Calculated properties

Compound  Case  Functional  Remark  Formation energy relative to the unstrained crystal at -1.5% hydrostatic volume strain, defect charge 0 [meV]  Formation energy relative to the unstrained crystal at +1.5% hydrostatic volume strain, defect charge 0 [meV]  Formation enthalpy change of the defect in charge state 0 with -2% equibiaxial strain in the (001) plane [meV]  Formation enthalpy change of the defect in charge state 0 with +2% equibiaxial strain in the (001) plane [meV]  ΔEf (q = 0) at -1% strain under uniaxial stress along [100] [meV]  ΔEf (q = 0) at +1% strain under uniaxial stress along [100] [meV]
monoclinic HfO2  tellurium atom occupying an oxygen lattice site (Te_O), in its lowest form at each charge  HSE  not checked against measurements  253  -277  993  -953  76  -93